1,3-diisopropyltriazene adsorbed on α-cristobalite SiO2(101) with 4.9 single silanols per nm², molecular adsorption, coverage 0.61 nm⁻² by ωB97M-V//r2SCAN+rVV10 (remark: the same calculation in r2SCAN+rVV10 missed its lab check) -> adsorption energy (negative if bound) -1.02 eV
Cl-transfer step from adsorbed BHCl2 to the Rh(211) surface, BHCl2* → BHCl* + Cl* by RPBE//rev-vdW-DF2 -> transition-state energy relative to the adsorbed reactant 0.17 eV, transition-state energy referenced to the vapour-phase reactant -0.93 eV
pristine W(110), reaction MoCl5 → MoCl4* + Cl* at a full inhibitor layer of trichloro(propyl)silane (bound by Si(nPr)Cl3 → SiC3H7* + 3 Cl*; 1.3 per nm²), 1.48 nm² supercell, gas pressure 10 Pa by transition-state theory on rev-vdW-DF2//r2SCAN+rVV10 (remark: not checked against measurements; from a constrained structure, not a true saddle; its electronic state is in doubt; other bonds change too; the inhibitors move aside, over an unknown barrier; with estimated vibrations) -> log kb (base 10, backward reaction, s⁻¹) at 400 °C 11.0
reaction of Si(SiH3)(OH)2-SiH3 (a silicon cluster model) with H3O⁺ in water that hydrolyzes the Si–Si bond, 3 additional explicit water molecules, 1 M etchant, direct pathway without adduct formation by r2SCAN-D4/SMD//B3LYP-D4 (remark: this method missed its lab check; probably too high, as the hydronium must stay beside the bond) -> Gibbs free energy barrier at 25 °C (largest rise from the reactants or any preceding minimum) 132.1 kJ/mol, log10 k (Eyring, per bond, k in s⁻¹, 25 °C, 1 M etchant) -10.4
homogeneous gas-phase silylation step TaCl5 + Si2Cl6 → Ta(SiCl3)Cl4 + SiCl4 by PBE0-D3(BJ)//ωB97X-D3(BJ) (remark: not checked against measurements; a far lower saddle may exist) -> enthalpic barrier at 298 K from infinitely separated reactants along the singlet reaction path 162.4 kJ/mol
Mo [Im-3m], (321) surface by r2SCAN+rVV10//rev-vdW-DF2 (remark: not checked against measurements) -> E_vac − EF 4.3 eV; vs expt.: work function 4.14 eV ((321) face, relative to emitter average, field emission)
Ru(0001) surface alloy with 25 at.% Al in the outermost layer by r2SCAN+rVV10 (remark: the slab's magnetism may be an artefact; the added element's arrangement is assumed) -> E_vac − EF 5.0 eV
aqueous Si(NHSiH3)2(OH)-OSiH3 + HF reaction (Si–O cleavage, silicon oxynitride cluster model), 1 M etchant, 3 more waters treated explicitly, associative channel by ωB97M-V/SMD//B3LYP-D4 (remark: this method missed its lab check) -> Gibbs energy change ΔG for forming the prereaction complex from the separated reactants at 25 °C 37.4 kJ/mol, Gibbs free energy of the first transition state (Si-F bond formation and 2 H transfers) relative to the separated reactants at 25 °C 52.7 kJ/mol, Gibbs free energy of the first intermediate (adduct) relative to the separated reactants at 25 °C 44.1 kJ/mol, Gibbs free energy change from the separated reactants to the second intermediate, an adduct, at 25 °C 39.1 kJ/mol, ΔG‡ for Si-O bond cleavage via TS3 measured from the separated reactants at 25 °C 41.0 kJ/mol, ΔG of the product complex vs. separated reactants (25 °C) 15.1 kJ/mol
free pair of neutral indium and lanthanum atoms, lowest electronic state found, relative to the separated-atom limit by scalar-relativistic CCSD(T) (remark: not checked against measurements) -> interaction potential at an internuclear distance of 1 Å 301.0 eV, interaction potential at an internuclear distance of 1.1 Å 195.5 eV, interaction potential at an internuclear distance of 1.2 Å 130.8 eV, interaction potential at an internuclear distance of 1.3 Å 89.82 eV, interaction potential at an internuclear distance of 1.4 Å 62.60 eV, interaction potential at an internuclear distance of 1.5 Å 43.83 eV
LaPtSn [P-62m], r2SCAN structure by PBEsol + Boltzmann transport with a constant relaxation time (remark: the same calculation in r2SCAN missed its lab check on Hall coefficients for a constant mean free path; the mean Hall coefficient's sign depends on the scattering that is assumed; so anisotropic that a polycrystal's value can lie far from the mean) -> weak-field ordinary Hall coefficient at 295 K with the magnetic field along the a axis -0.197 ×10⁻¹⁰ m³/C, 295 K low-field ordinary Hall coefficient (B along c, electrons negative, holes positive) 9.07 ×10⁻¹⁰ m³/C, orientation-averaged normal Hall coefficient at 295 K (low field, negative for n-type conduction) 2.89 ×10⁻¹⁰ m³/C
pristine Cu(111), diethyl sulfide adsorbed, slab cell with a surface area of 0.88 nm² by rev-vdW-DF2//r2SCAN+rVV10 (remark: this method missed its lab check on desorption) -> molecular ΔE_ads (negative for binding) -0.95 eV
the Σ11 (332)[1-10] symmetric tilt grain boundary in fcc Ir by PBEsol + Landauer transport (remark: the same calculation in r2SCAN missed its lab check) -> specific resistance 0.478 fΩ m², mean probability of electron backscattering at the interface 48.2 %, G/A (Landauer) 1.007 ×10¹⁵ S/m²